Calculated properties

film of cubic ErSb(100) on rock-salt InTe(100); r2SCAN+rVV10; interfacial work of separation 0.98 J/m2; shortest interatomic distance across the interface 3.04 angstrom; work function of ErSb minus that of InTe -0.33 eV